Calculated properties

| compound | symmetry | method | transverse speed of sound in a polycrystal [km/s] | elastic Debye temperature [K] |
|---|---|---|---|---|
| Mo2MnV2Co | C2/m | DFT-r2SCAN | 3.325 | 472.9 |
| Ca4H6BrCl | C2/m | PET-OMat-S (machine-learned potential) | 3.110 | 419.2 |
| GaCsCl3 | P-1 | DFT-PBEsol | 0.982 | 101.3 |
| Mg2Ge2P3Sb | C2 | DFT-PBEsol | 2.692 | 311.4 |
| Ni2CoW3Ti6 | Cmmm | EAM (force field) | 2.674 | 357.0 |
| In2Al2Cu4La3 | Fmm2 | PET-OMat-S (machine-learned potential) | 1.925 | 229.5 |
| SnK2Cs2GeF12 | C2 | SevenNet-l3i5 (machine-learned potential) | 1.500 | 175.5 |
| Pt3PdCoFe5 | Pmm2 | PET-OMat-S (machine-learned potential) | 2.170 | 304.1 |
| Pt4Ni3Fe2 | Fmm2 | EAM (force field) | 1.832 | 265.7 |
| Ga3AlAu3CuZr4 | R3m | MACE-MPA-0 (machine-learned potential) | 2.086 | 255.5 |
| NbTa3Hf4N4 | I4mm | DFT-PBEsol | 2.818 | 390.1 |
| MgAs2P2 | P21/c | DFT-PBEsol | 2.869 | 342.8 |
| ZnMgSi2Sb2As2 | C2 | PET-OMAD-S (machine-learned potential) | 2.365 | 268.2 |
| Ag3Cu3Sc4 | Amm2 | DFT-r2SCAN | 2.328 | 299.7 |
| W3Fe5B8 | C2 | MACE-MPA-0 (machine-learned potential) | 3.592 | 572.6 |
| SrCaCdP2 | Cmc21 | DFT-PBEsol | 2.820 | 321.6 |